First-principles data

Formula & Space group & Case & Functional & Remark & Result \\
\hline
2H-MoS₂ & - & pair made of carbon incorporated on the sulfur sublattice and carbon incorporated on the sulfur sublattice (C(S)–C(S)), 2H polytype, at the measured lattice, charge 0, D3h symmetry, local vibrational mode: the 3rd highest of 5, shared by the defect's C and C, 2-fold degenerate & r2SCAN & - & share of the mode's kinetic energy (on the other of the defect's two C) 0.50; share of the mode's kinetic energy (on one of the defect's two C) 0.49 \\
α-quartz GeO₂ & - & pair made of aluminum incorporated on the germanium sublattice and phosphorus incorporated on the germanium sublattice (Al(Ge)–P(Ge)), charge 0, C1 symmetry, local vibrational mode: the 5th highest of 12, in a phonon gap & r2SCAN & - & share of the mode's kinetic energy (on a nearby Ge) 0.02; angle of the motion from the c axis (for the defect's P) 88 degrees \\
wurtzite GaN & - & pair made of boron incorporated on the gallium sublattice and interstitial nitrogen (B(Ga)–Nᵢ), charge 0, Cs symmetry, local vibrational mode: the 7th highest of 10, in a phonon gap & r2SCAN & - & share of the mode's kinetic energy (on the defect's N) 0.26; share of the mode's kinetic energy (on an N 1.66 Å from the defect's B) 0.23; share of the mode's kinetic energy (on an N 1.36 Å from the defect's N) 0.12; share of the mode's kinetic energy (on the defect's B) 0.08; share of the mode's kinetic energy (on an N 1.64 Å from the defect's B, the higher in share of 2 such) 0.06; share of the mode's kinetic energy (on an N 1.64 Å from the defect's B, the lower in share of 2 such) 0.05 \\
3C-SiC & F4̄3m & pair made of boron incorporated on the silicon sublattice and a carbon-on-silicon antisite (B(Si)–C(Si)), 3C polytype, charge +1, Cs symmetry, local vibrational mode: the highest of 6, mainly a stretch of C-C & r2SCAN & the structure may be metastable in r2SCAN & share of the mode's kinetic energy (on the defect's C) 0.53; share of the mode's kinetic energy (on a C 1.50 Å from the defect's C) 0.40; angle of the motion from a ⟨111⟩ direction (for the defect's C) 24 degrees \\